Computed values

TbZrSb [I4/mmm] by r²SCAN+rVV10 -> reflectance at a wavelength of 450 nm 43 %, reflectance at a wavelength of 550 nm 42 %, reflectance at a wavelength of 633 nm 45 %, reflectance at a wavelength of 650 nm 45 %
Sr3Ni2In3 [C2/m] by DFT (r2SCAN) -> reflectance at a wavelength of 450 nm 52 %, reflectance at a wavelength of 550 nm 55 %, reflectance at a wavelength of 633 nm 54 %, reflectance at a wavelength of 650 nm 55 %
Cs2Mg5Sn3 [I4/mmm] by DFT (r2SCAN) -> reflectance at a wavelength of 450 nm 53 %, reflectance at a wavelength of 550 nm 56 %, reflectance at a wavelength of 633 nm 53 %, reflectance at a wavelength of 650 nm 52 %
Co2MnSi [P4/mmm] by DFT (r2SCAN) -> reflectance at a wavelength of 450 nm 51 %, reflectance at a wavelength of 550 nm 47 %, reflectance at a wavelength of 633 nm 44 %, reflectance at a wavelength of 650 nm 43 %
La2PdPt3Al2 [P3m1] by DFT (r2SCAN) -> reflectance at a wavelength of 450 nm 44 %, reflectance at a wavelength of 550 nm 39 %, reflectance at a wavelength of 633 nm 51 %, reflectance at a wavelength of 650 nm 53 %
Sc2Ni4AlSi3 [P-4m2] by DFT (r2SCAN) -> reflectance at a wavelength of 450 nm 42 %, reflectance at a wavelength of 550 nm 44 %, reflectance at a wavelength of 633 nm 46 %, reflectance at a wavelength of 650 nm 49 %
V3C [Pmmn] by DFT (r2SCAN) -> reflectance at a wavelength of 450 nm 55 %, reflectance at a wavelength of 550 nm 58 %, reflectance at a wavelength of 633 nm 57 %, reflectance at a wavelength of 650 nm 58 %
Sc3Rh4Ga8 [Fm-3m] by DFT (r2SCAN) -> reflectance at a wavelength of 450 nm 43 %, reflectance at a wavelength of 550 nm 47 %, reflectance at a wavelength of 633 nm 46 %, reflectance at a wavelength of 650 nm 48 %
Cu4TeSeS2 [I-4] by DFT (r2SCAN) -> reflectance at a wavelength of 450 nm 16 %, reflectance at a wavelength of 550 nm 73 %, reflectance at a wavelength of 633 nm 82 %, reflectance at a wavelength of 650 nm 83 %
Ca2AgAl7 [P-4m2] by DFT (r2SCAN) -> reflectance at a wavelength of 450 nm 66 %, reflectance at a wavelength of 550 nm 61 %, reflectance at a wavelength of 633 nm 58 %, reflectance at a wavelength of 650 nm 58 %
Y3IrPt2In2Sn [Amm2] by DFT (r2SCAN) -> reflectance at a wavelength of 450 nm 50 %, reflectance at a wavelength of 550 nm 47 %, reflectance at a wavelength of 633 nm 45 %, reflectance at a wavelength of 650 nm 43 %
Zr2V3W [R-3m] by DFT (r2SCAN) -> reflectance at a wavelength of 450 nm 61 %, reflectance at a wavelength of 550 nm 63 %, reflectance at a wavelength of 633 nm 61 %, reflectance at a wavelength of 650 nm 61 %
Pt2B [Pnma] by DFT (r2SCAN) -> reflectance at a wavelength of 450 nm 48 %, reflectance at a wavelength of 550 nm 50 %, reflectance at a wavelength of 633 nm 50 %, reflectance at a wavelength of 650 nm 50 %
BaRhSb [P21/c] by r²SCAN+rVV10 -> reflectance at a wavelength of 450 nm 39 %, reflectance at a wavelength of 550 nm 44 %, reflectance at a wavelength of 633 nm 45 %, reflectance at a wavelength of 650 nm 45 %
Ba2Au6GeSb [C2/m] by DFT (r2SCAN) -> reflectance at a wavelength of 450 nm 52 %, reflectance at a wavelength of 550 nm 57 %, reflectance at a wavelength of 633 nm 61 %, reflectance at a wavelength of 650 nm 62 %
Sr2CuIn3 [Cm] by DFT (r2SCAN) -> reflectance at a wavelength of 450 nm 53 %, reflectance at a wavelength of 550 nm 60 %, reflectance at a wavelength of 633 nm 59 %, reflectance at a wavelength of 650 nm 58 %
YPdPtZn [R3m] by DFT (r2SCAN) -> reflectance at a wavelength of 450 nm 49 %, reflectance at a wavelength of 550 nm 51 %, reflectance at a wavelength of 633 nm 56 %, reflectance at a wavelength of 650 nm 57 %
Hf6PdIn2 [P-62m] by DFT (r2SCAN) -> reflectance at a wavelength of 450 nm 51 %, reflectance at a wavelength of 550 nm 52 %, reflectance at a wavelength of 633 nm 51 %, reflectance at a wavelength of 650 nm 51 %
Mn4NiIrAl2 [P-4m2] by DFT (r2SCAN) -> reflectance at a wavelength of 450 nm 45 %, reflectance at a wavelength of 550 nm 44 %, reflectance at a wavelength of 633 nm 48 %, reflectance at a wavelength of 650 nm 49 %
Nb6CoGa2 [P-62m] by DFT (r2SCAN) -> reflectance at a wavelength of 450 nm 53 %, reflectance at a wavelength of 550 nm 57 %, reflectance at a wavelength of 633 nm 57 %, reflectance at a wavelength of 650 nm 58 %
NiCuZn [C2/c] by DFT (r2SCAN) -> reflectance at a wavelength of 450 nm 57 %, reflectance at a wavelength of 550 nm 59 %, reflectance at a wavelength of 633 nm 63 %, reflectance at a wavelength of 650 nm 64 %
HoCd2 [P6/mmm] by DFT (r2SCAN) -> reflectance at a wavelength of 450 nm 43 %, reflectance at a wavelength of 550 nm 47 %, reflectance at a wavelength of 633 nm 59 %, reflectance at a wavelength of 650 nm 60 %
SrMgBi2 [I4/mmm] by r²SCAN+rVV10 -> reflectance at a wavelength of 450 nm 44 %, reflectance at a wavelength of 550 nm 32 %, reflectance at a wavelength of 633 nm 24 %, reflectance at a wavelength of 650 nm 23 %
Sc4Ru3Ag [P4/mmm] by DFT (r2SCAN) -> reflectance at a wavelength of 450 nm 39 %, reflectance at a wavelength of 550 nm 46 %, reflectance at a wavelength of 633 nm 55 %, reflectance at a wavelength of 650 nm 56 %
La2Pd4Zn3Ge [P-4m2] by DFT (r2SCAN) -> reflectance at a wavelength of 450 nm 45 %, reflectance at a wavelength of 550 nm 59 %, reflectance at a wavelength of 633 nm 60 %, reflectance at a wavelength of 650 nm 61 %
ScTa2C3 [Immm] by DFT (r2SCAN) -> reflectance at a wavelength of 450 nm 38 %, reflectance at a wavelength of 550 nm 35 %, reflectance at a wavelength of 633 nm 30 %, reflectance at a wavelength of 650 nm 30 %
Sr2PdAu [P21/m] by DFT (r2SCAN) -> reflectance at a wavelength of 450 nm 44 %, reflectance at a wavelength of 550 nm 48 %, reflectance at a wavelength of 633 nm 53 %, reflectance at a wavelength of 650 nm 53 %
Sc6AlTe2 [P-62m] by DFT (r2SCAN) -> reflectance at a wavelength of 450 nm 39 %, reflectance at a wavelength of 550 nm 46 %, reflectance at a wavelength of 633 nm 53 %, reflectance at a wavelength of 650 nm 53 %
AgPd3Te6 [R3] by r²SCAN+rVV10 -> reflectance at a wavelength of 450 nm 63 %, reflectance at a wavelength of 550 nm 67 %, reflectance at a wavelength of 633 nm 64 %, reflectance at a wavelength of 650 nm 64 %
CaMg14Zr [P-6m2] by DFT (r2SCAN) -> reflectance at a wavelength of 450 nm 78 %, reflectance at a wavelength of 550 nm 78 %, reflectance at a wavelength of 633 nm 78 %, reflectance at a wavelength of 650 nm 77 %
Sc2HfAg [P4/mmm] by DFT (r2SCAN) -> reflectance at a wavelength of 450 nm 47 %, reflectance at a wavelength of 550 nm 53 %, reflectance at a wavelength of 633 nm 61 %, reflectance at a wavelength of 650 nm 60 %
RhNbO4 [Cmmm] by DFT (r2SCAN) -> reflectance at a wavelength of 450 nm 30 %, reflectance at a wavelength of 550 nm 31 %, reflectance at a wavelength of 633 nm 28 %, reflectance at a wavelength of 650 nm 27 %